r2SCAN meta-GGA gives Cu3Au-type MnNi3 (uniaxially strained by +2% along [110], zero transverse strain) an average nearest-neighbor distance ⟨dNN⟩ of 2.509 Å, a smallest first-neighbour distance of manganese of 2.509 Å and a longest Mn–X distance (X = first-shell neighbor) of 2.559 Å.
PET-OMat-S+D3(BJ) (machine-learned potential) gives BeMgSn2P4 (I-42m, tetragonal) a bulk modulus B of 69 GPa.
HSE06 hybrid DFT gives B20 RuGe (P213, cubic) a V/N of 14.1 Å3/atom.
HSE06 hybrid DFT gives NaAlS2 (C2/c, monoclinic) a V/N of 22.7 Å3/atom.